DFT results

amorphous Ga-Zn-O with Ga:Zn = 1:5, Zn atom (bonded to 4 O; 3.56 Å from the defect) at an O vacancy holding one H (charge -1; as H on metal; the missing O was bonded to 1 Ga and 3 Zn; nearest metals Ga at 1.6 Å, Zn at 1.7 Å, Zn at 2.1 Å, Zn at 2.2 Å and Zn at 3.0 Å) / r2SCAN (remark: such values missed their lab check; a learned potential made the glass; it may ionize in a larger cell; metals trap two of the electrons, and in HSE06 such forms are almost never as stable as charge +1) / ⁶⁷Zn quadrupole coupling C_Q (eQV_zz/h) 33.6 MHz / asymmetry parameter η of the electric field gradient tensor 0.65
amorphous Ga-Zn-O with Ga:Zn = 1:2, Zn atom (bonded to 4 O at 1.90 to 2.09 Å), quenched structure 3, no defects / LAK on r2SCAN geometries (remark: such values missed their lab check; a learned potential made the glass) / ⁶⁷Zn quadrupole coupling C_Q (eQV_zz/h) 18.5 MHz
amorphous In-Zn-O with In:Zn = 1:2, Zn atom (bonded to 4 O at 1.94 to 2.04 Å), quenched structure 3, no defects / LAK on r2SCAN geometries (remark: such values missed their lab check; a learned potential made the glass) / ⁶⁷Zn quadrupole coupling C_Q (eQV_zz/h) 35.9 MHz
amorphous Ga-Zn oxide (Ga:Zn = 1:1), Zn atom (bonded to 4 O at 1.94 to 2.06 Å), defect-free, quenched sample 6 / r2SCAN with semicore states (remark: such values missed their lab check; a learned potential made the glass) / ⁶⁷Zn quadrupole coupling C_Q (eQV_zz/h) -15.1 MHz
amorphous In-Zn-O with In:Zn = 1:3, Zn atom (bonded to 4 O; 3.66 Å from the defect) (the higher in coupling of 2 such) at interstitial H (charge +1; as a hydroxyl; nearest metals Zn at 2.3 Å, Zn at 2.4 Å, Zn at 2.5 Å, Zn at 2.8 Å and In at 3.3 Å) / r2SCAN (remark: such values missed their lab check; a learned potential made the glass; includes a lasting rearrangement of the glass) / ⁶⁷Zn quadrupole coupling C_Q (eQV_zz/h) 24.1 MHz / asymmetry parameter η of the electric field gradient tensor 0.17